{"compound": "antipolar Pbca-ZrO₂ with 6.25% of the host cations replaced by germanium", "system": "film constrained in plane to the (001) net of the polar phase, biaxially strained by +3%, own lowest-energy orientation, alloy modeled by one Zr₃₀Ge₂O₆₄ SQS", "method": "r2SCAN+rVV10", "effective number of nearest neighbors of Ge": 4.8, "average bond length lav of Ge [angstrom]": 1.896, "effective number of nearest neighbors of Zr": 6.6, "average bond length lav of Zr [angstrom]": 2.165, "effective number of nearest neighbors of O": 3.2, "average bond length lav of O [angstrom]": 2.138}